anatase-type TiO2 containing 1 oxygen vacancy and 2 Ti-site In for every 12 formula units (lowest-energy config. found, stress σ = 0, s.g. P1, ideal anatase axes a ≤ b) was studied in PBEsol (remark: the same calculation in PBEsol on the r2SCAN+rVV10 structure missed its lab check), where its ion-clamped dielectric constant in the a direction equals 5.91, its ε_∞ (E ∥ b) equals 5.38 and its high-frequency relative permittivity parallel to the c axis equals 5.50. TiO2 in its rutile form ((101)-oriented film, in-plane lattice fixed to that of WO2, space group P1, axes as in undistorted rutile) was studied in LDA (remark: the same calculation in PBEsol on the r2SCAN+rVV10 structure missed its lab check), where its ion-clamped dielectric constant in the a direction equals 6.20, its ε_∞ (E ∥ b) equals 6.51 and its high-frequency relative permittivity parallel to the c axis equals 8.40. rutile-structured TiO2 with Ti-site co-substitution of 1 Y and 1 V per 8-f.u. supercell (most stable of the configurations tested, unstressed, monoclinic Cm, axes as in ideal rutile with a ≤ b) was studied in PBEsol (remark: the same calculation in PBEsol on the r2SCAN+rVV10 structure missed its lab check; functionals give different forms of the rutile cell), where its ion-clamped dielectric constant in the a direction equals 6.15, its ε_∞ (E ∥ b) equals 6.15 and its high-frequency relative permittivity parallel to the c axis equals 6.92. a perovskite superlattice with SrTiO3 and CaHfO3 layered parallel to the (111) plane (2 and 2 cation planes in turn, stress-free, space group R3, pseudocubic axes a ≤ b ≤ c) was studied in PBEsol on r²SCAN+rVV10 geometries (remark: this method missed its lab check), where its ion-clamped dielectric constant in the a direction equals 5.07, its ε_∞ (E ∥ b) equals 5.07 and its high-frequency relative permittivity parallel to the c axis equals 5.08. Within PBEsol, TiO2:La (rutile, 2 La_Ti + 1 V_O in 8 f.u.) (energetically most favorable arrangement found, stress-free (P1), referred to the ideal rutile cell with a ≤ b) (remark: the same calculation in PBEsol on the r2SCAN+rVV10 structure missed its lab check; the rutile cell is probably only metastable; the rutile cell is partly reconstructed) is found to have an ion-clamped dielectric constant in the a direction of 4.95, an ε_∞ (E ∥ b) of 5.03 and a high-frequency relative permittivity parallel to the c axis of 5.47. anatase-phase TiO2 in which hafnium replaces 4 of the titanium atoms in 8 formula units (one SQS realization, zero-stress geometry, s.g. P21, axes in the parent anatase setting with a ≤ b) was studied in PBEsol (remark: the same calculation in PBEsol on the r2SCAN+rVV10 structure missed its lab check), where its ion-clamped dielectric constant in the a direction equals 5.35, its ε_∞ (E ∥ b) equals 5.35 and its high-frequency relative permittivity parallel to the c axis equals 4.96. Ca3Hf2O7 in the Ruddlesden-Popper structure ((001) film at 0% biaxial strain, space group Cmc21, the ideal Ruddlesden-Popper cell's axes a ≤ b) was studied in PBEsol on r²SCAN+rVV10 geometries (remark: this method missed its lab check), where its ion-clamped dielectric constant in the a direction equals 4.22, its ε_∞ (E ∥ b) equals 4.22 and its high-frequency relative permittivity parallel to the c axis equals 4.14. CaZrO3 in its perovskite form ((001)-oriented film under 0% biaxial strain, Pnma phase, pseudocubic axes with a ≤ b) was studied in PBEsol (remark: the same calculation in PBEsol on the r2SCAN+rVV10 structure missed its lab check), where its ion-clamped dielectric constant in the a direction equals 4.71, its ε_∞ (E ∥ b) equals 4.63 and its high-frequency relative permittivity parallel to the c axis equals 4.71. perovskite LaAlO3 ((110) film at -2% biaxial strain, space group Imma, pseudocubic axes a ≤ b) was studied in LDA (remark: the same calculation in PBEsol on the r2SCAN+rVV10 structure missed its lab check), where its ion-clamped dielectric constant in the a direction equals 4.79, its ε_∞ (E ∥ b) equals 4.79 and its high-frequency relative permittivity parallel to the c axis equals 4.71. Within PBEsol, germanium-alloyed rutile TiO2 containing 1 Ge in place of Ti per 8 formula units ((110) film at +2% biaxial strain, space group Cm, the ideal rutile cell's axes a ≤ b) (remark: the same calculation in PBEsol on the r2SCAN+rVV10 structure missed its lab check; for one orientation of the dopants) is found to have an ion-clamped dielectric constant in the a direction of 6.65, an ε_∞ (E ∥ b) of 6.65 and a high-frequency relative permittivity parallel to the c axis of 7.96. TiO2 in the rutile structure with Ti partially replaced by Al and Ta (1 and 1, respectively, in 8 formula units) (film orientation: (110), biaxial strain: 0%, space group: Cm, configuration: lowest in energy found, axes: ideal rutile cell with a ≤ b) was studied in PBEsol (remark: the same calculation in PBEsol on the r2SCAN+rVV10 structure missed its lab check; for one orientation of the dopants), where its ion-clamped dielectric constant in the a direction equals 6.40, its ε_∞ (E ∥ b) equals 6.40 and its high-frequency relative permittivity parallel to the c axis equals 7.46. Within PBEsol on r²SCAN+rVV10 geometries, rutile-phase TiO2 doped substitutionally with 1 Lu in place of Ti and interstitially with 1 H per 8 formula units (energetically most favorable arrangement found, stress-free (P1), referred to the ideal rutile cell with a ≤ b) (remark: this method missed its lab check) is found to have an ion-clamped dielectric constant in the a direction of 6.33, an ε_∞ (E ∥ b) of 6.39 and a high-frequency relative permittivity parallel to the c axis of 7.20. TiO2:Al (rutile, 2 Al_Ti + 1 V_O in 8 f.u.) (epitaxial (101) film at 50% of the coherent strain on IrO2, lowest in energy of the configurations tested, P1, referred to ideal rutile axes) was studied in PBEsol on r²SCAN+rVV10 geometries (remark: this method missed its lab check), where its ion-clamped dielectric constant in the a direction equals 5.61, its ε_∞ (E ∥ b) equals 5.55 and its high-frequency relative permittivity parallel to the c axis equals 6.52. Within PBEsol, an anatase cell of 8 TiO2 units in which magnesium replaces 1 of the titanium atoms and fluorine replaces 2 of the oxygen atoms (configuration: lowest energy found, stress: zero, space group: Cm, axes: ideal anatase with a ≤ b) (remark: the same calculation in PBEsol on the r2SCAN+rVV10 structure missed its lab check) is found to have an ion-clamped dielectric constant in the a direction of 6.03, an ε_∞ (E ∥ b) of 5.42 and a high-frequency relative permittivity parallel to the c axis of 5.36. Within LDA, TiO2 in its rutile form ((111) film at +3% biaxial strain, space group Cc, the ideal rutile cell's axes a ≤ b) (remark: the same calculation in PBEsol on the r2SCAN+rVV10 structure missed its lab check) is found to have an ion-clamped dielectric constant in the a direction of 6.94, an ε_∞ (E ∥ b) of 6.94 and a high-frequency relative permittivity parallel to the c axis of 8.71. a (111) superlattice of perovskite SrTiO3 and BaTiO3 (2 and 2 cation planes in turn, stress-free, space group Cm, pseudocubic axes a ≤ b ≤ c) was studied in PBEsol (remark: the same calculation in PBEsol on the r2SCAN+rVV10 structure missed its lab check), where its ion-clamped dielectric constant in the a direction equals 6.16, its ε_∞ (E ∥ b) equals 6.12 and its high-frequency relative permittivity parallel to the c axis equals 6.07. Within LDA, La/F co-substituted rutile TiO2 (1 Ti-site La and 1 O-site F per 8 f.u.) (energetically most favorable arrangement found, stress-free (P1), referred to the ideal rutile cell with a ≤ b) (remark: the same calculation in PBEsol on the r2SCAN+rVV10 structure missed its lab check; the rutile cell is partly reconstructed) is found to have an ion-clamped dielectric constant in the a direction of 5.54, an ε_∞ (E ∥ b) of 5.50 and a high-frequency relative permittivity parallel to the c axis of 6.35. a perovskite CaTiO3 supercell of 8 formula units with 1 Ca removed and 2 H added interstitially (most stable configuration found, fully relaxed, P1 symmetry, pseudocubic a ≤ b ≤ c) was studied in PBEsol on r²SCAN+rVV10 geometries (remark: this method missed its lab check), where its ion-clamped dielectric constant in the a direction equals 6.01, its ε_∞ (E ∥ b) equals 5.84 and its high-frequency relative permittivity parallel to the c axis equals 5.64. anatase-phase TiO2 in which zirconium replaces 1 of the titanium atoms in 8 formula units ((101) film at -2% biaxial strain, space group Cm, the ideal anatase cell's axes) was studied in PBEsol on r²SCAN+rVV10 geometries (remark: this method missed its lab check), where its ion-clamped dielectric constant in the a direction equals 6.30, its ε_∞ (E ∥ b) equals 6.68 and its high-frequency relative permittivity parallel to the c axis equals 5.87. Within LDA, anatase-type TiO2 containing 1 interstitial Li and 1 Ti-site Ga for every 16 formula units (lowest-energy config. found, stress σ = 0, s.g. C2, ideal anatase axes a ≤ b) (remark: the same calculation in PBEsol on the r2SCAN+rVV10 structure missed its lab check) is found to have an ion-clamped dielectric constant in the a direction of 6.64, an ε_∞ (E ∥ b) of 6.64 and a high-frequency relative permittivity parallel to the c axis of 6.07. Within PBEsol on r²SCAN+rVV10 geometries, BaTiO3 in its perovskite form ((111) film at +2% biaxial strain, space group Cm, pseudocubic axes a ≤ b ≤ c) (remark: this method missed its lab check) is found to have an ion-clamped dielectric constant in the a direction of 5.64, an ε_∞ (E ∥ b) of 5.60 and a high-frequency relative permittivity parallel to the c axis of 5.60. Within LDA, silicon-alloyed rutile TiO2 containing 1 Si in place of Ti per 8 formula units (film of Cm symmetry, (110) orientation, epitaxially clamped to MoO2, axes of the rutile aristotype, a ≤ b convention) (remark: the same calculation in PBEsol on the r2SCAN+rVV10 structure missed its lab check; for one orientation of the dopants) is found to have an ion-clamped dielectric constant in the a direction of 6.06, an ε_∞ (E ∥ b) of 6.06 and a high-frequency relative permittivity parallel to the c axis of 7.70. Within LDA, rutile TiO2 with 2 Sc for Ti and 2 Ta for Ti in 8 formula units (lowest arrangement found, stress-free, space group Imma, the ideal rutile cell's axes a ≤ b) (remark: the same calculation in PBEsol on the r2SCAN+rVV10 structure missed its lab check) is found to have an ion-clamped dielectric constant in the a direction of 6.11, an ε_∞ (E ∥ b) of 6.11 and a high-frequency relative permittivity parallel to the c axis of 7.07. Within PBEsol on r²SCAN+rVV10 geometries, perovskite (SrTiO3)_4 containing 3 substitutional Ba at Sr positions (lowest arrangement found, (111) film at 0% biaxial strain, space group Pm, pseudocubic axes a ≤ b ≤ c) (remark: this method missed its lab check; for one orientation of the dopants) is found to have an ion-clamped dielectric constant in the a direction of 6.07, an ε_∞ (E ∥ b) of 5.97 and a high-frequency relative permittivity parallel to the c axis of 5.97. perovskite-type CaTiO3 in which yttrium replaces 4 of the calcium atoms and aluminum replaces 4 of the titanium atoms in 8 formula units (one special quasirandom structure, stress-free, space group P1, pseudo-cubic axes ordered a ≤ b ≤ c) was studied in PBEsol (remark: the same calculation in PBEsol on the r2SCAN+rVV10 structure missed its lab check), where its ion-clamped dielectric constant in the a direction equals 5.03, its ε_∞ (E ∥ b) equals 5.07 and its high-frequency relative permittivity parallel to the c axis equals 5.02. Within LDA, perovskite BaSnO3 ((001) film at 0% biaxial strain, space group I4/mcm, pseudocubic axes a ≤ b) (remark: the same calculation in PBEsol on the r2SCAN+rVV10 structure missed its lab check; its symmetry isn't settled) is found to have an ion-clamped dielectric constant in the a direction of 4.78, an ε_∞ (E ∥ b) of 4.78 and a high-frequency relative permittivity parallel to the c axis of 4.78. Ti-substituted CaTiO3 perovskite (1 Ti replacing Ca, 1 Ca vacancy, 8-f.u. cell) (lowest arrangement found, stress-free, space group Pmm2, pseudocubic axes a ≤ b ≤ c) was studied in LDA (remark: the same calculation in PBEsol on the r2SCAN+rVV10 structure missed its lab check), where its ion-clamped dielectric constant in the a direction equals 6.36, its ε_∞ (E ∥ b) equals 6.35 and its high-frequency relative permittivity parallel to the c axis equals 5.68. Within PBEsol on r²SCAN+rVV10 geometries, perovskite CaTiO3 with 2 La for Ca and 2 Ga for Ti in 8 formula units (one quasi-random cell, stress-free, space group Pm, pseudocubic axes a ≤ b ≤ c) (remark: this method missed its lab check) is found to have an ion-clamped dielectric constant in the a direction of 5.82, an ε_∞ (E ∥ b) of 5.82 and a high-frequency relative permittivity parallel to the c axis of 5.69. TiO2:Al (rutile, 2 Al_Ti + 1 V_O in 8 f.u.) (lowest-energy configuration found, (101) film coherently strained to SnO2, space group P1, ideal rutile axes) was studied in LDA (remark: the same calculation in PBEsol on the r2SCAN+rVV10 structure missed its lab check), where its ion-clamped dielectric constant in the a direction equals 5.12, its ε_∞ (E ∥ b) equals 5.19 and its high-frequency relative permittivity parallel to the c axis equals 6.34. Within PBEsol on r²SCAN+rVV10 geometries, perovskite (SrTiO3)_4 containing 1 substitutional Zr at Ti positions (film orientation: (001), biaxial strain: -1%, SG: P1, axes: pseudocubic, a ≤ b) (remark: this method missed its lab check; for one orientation of the dopants) is found to have an ion-clamped dielectric constant in the a direction of 5.74, an ε_∞ (E ∥ b) of 5.74 and a high-frequency relative permittivity parallel to the c axis of 5.50. Within LDA, TiO2:Mg (rutile, 1 Mg_Ti + 1 V_O in 8 f.u.) (film orientation: (001), biaxial strain: 0%, space group: Cm, configuration: lowest in energy found, axes: ideal rutile cell with a ≤ b) (remark: the same calculation in PBEsol on the r2SCAN+rVV10 structure missed its lab check) is found to have an ion-clamped dielectric constant in the a direction of 6.10, an ε_∞ (E ∥ b) of 6.10 and a high-frequency relative permittivity parallel to the c axis of 6.91. Within PBEsol on r²SCAN+rVV10 geometries, a (110) superlattice of rock-salt SrO and BaO (1 and 1 cation planes in turn, stress-free, space group P4mm, pseudocubic axes a ≤ b) (remark: this method missed its lab check) is found to have an ion-clamped dielectric constant in the a direction of 4.08, an ε_∞ (E ∥ b) of 4.08 and a high-frequency relative permittivity parallel to the c axis of 4.08.